Simulation summary

crystal; functional; remark; result
cubic TiC(100)/hexagonal NbN(10-10); r2SCAN+rVV10; -; "separation work 1.25 J m-2; minimum interfacial distance 1.42 angstrom; Φ(film) − Φ(substrate) -0.98 eV"
tetragonal Ti2N(110)/cubic ZnTe(110); r2SCAN+rVV10; this method failed a lab check: work of separation; separation work 2.36 J m-2